DFT results

| Formula | Method | d(Ir–C) at the transition state for the bond being cleaved [Å] | Rigid-slab imaginary frequency at the first-order saddle point, given as a positive number [1/cm] | Total net Bader charge of the adsorbed species in the TS geometry [e] | ZPE correction to the forward barrier [eV] |
|---|---|---|---|---|---|
| the reaction Ir(CH3C(O)CC(CH3)O)(CO)2* → Ir(CO)2* + CH3C(O)CC(CH3)O* on Ir(111) | rev-vdW-DF2 | 2.60 | 93 | -0.45 | 0.02 |
| the reaction Ir(CH2CHCH2)(CO)2* → Ir(CH2CHCH2)(CO)* + CO* on Al/Ir-terminated IrAl(110) | rev-vdW-DF2 | 2.84 | 41 | -0.74 | -0.01 |